compound	symmetry	system	functional	remark	isotropic hf interaction constant a of ⁶⁹Ga [MHz]	axial hyperfine coupling constant b of ⁶⁹Ga (with A∥ = a + 2b) [MHz]
wurtzite GaN	P63mc	pair made of B at the Ga position and F at the N position, charge +1, spin 1/2, about C1 symmetry, nucleus: Ga with 3 N at 1.91 to 1.92 Å and 1 F at 1.97 Å, 3.33 Å from the atom with the most spin	DD-PBE0 on HSE06 geometries	this charge is never the stable one; the isotropic part lacks core polarization	99.1	9.71
β-Ga2O3	-	pair made of Ge at the Ga position and Mg at the Ga position, charge +1, spin 1/2, on the Ga site with 4 O at a mean 1.84 Å and the Ga site with 6 O at a mean 2.00 Å, about C1 symmetry, nucleus: Ga with 4 O at 1.82 to 1.90 Å, 1.9 Å from the atom with the most spin, the higher in isotropic coupling's size of 2 such	DD-PBE0 on HSE06 geometries	the isotropic part lacks core polarization	-56.9	-0.79
zinc-blende GaAs	F-43m	Sn at the As position, charge 0, spin 1/2, about C1 symmetry, nucleus: Ga with 3 As at 2.45 to 2.46 Å and 1 Sn at 2.54 Å, 2.54 Å from the atom with the most spin	DD-PBE0 on HSE06 geometries	probably depends on the cell's size; sensitive to the k-mesh; rough, as it's sensitive to the k-mesh; the isotropic part lacks core polarization	-32.4	-0.80